{"compound": "(001)-oriented BaO5PtSm2 surface", "space_group": "P4/mbm", "system": "half a layer of O termination above Sm2O, from the bulk band edges", "method": "r2SCAN", "remark": "4f levels left out", "EA [eV]": 2.60}
{"compound": "BaAl4O7", "space_group": "Pnma", "system": "(100) surface, ending in 2 O over BaAl2O, from the bulk band edges", "method": "r2SCAN", "EA [eV]": 3.53}
{"compound": "PbZr3O8", "space_group": "I-42m", "system": "(001) surface, ending in 2 O over PbZr, from the bulk band edges", "method": "HSE06", "EA [eV]": 4.58}
{"compound": "(102)-oriented Al2BeN4Si surface", "space_group": "I-42m", "system": "Al2BeN4Si termination above Al2BeN4Si, from the bulk band edges", "method": "HSE06", "EA [eV]": 2.48}
{"compound": "(10-10)-oriented O3ScY surface", "space_group": "P6_3cm", "system": "O termination above YScO, O and O3ScY, from the bulk band edges", "method": "HSE06", "EA [eV]": 1.04}
{"compound": "(110)-oriented stannite Cu2MnSe4Sn surface", "space_group": "I-42m", "system": "Cu2Se1.5 (out of Cu2Se2) termination above MnSnSe2, from the bulk band edges", "method": "r2SCAN", "EA [eV]": 5.35}
{"compound": "(010)-oriented GaS9Y5 surface", "space_group": "P-1", "system": "half a layer of S termination above S, from the bulk band edges", "method": "r2SCAN+rVV10", "EA [eV]": 4.78}
{"compound": "(001)-oriented Ge2N6Sr5 surface", "space_group": "C2/c", "system": "Sr termination above N, from the bulk band edges", "method": "HSE06", "EA [eV]": 0.15}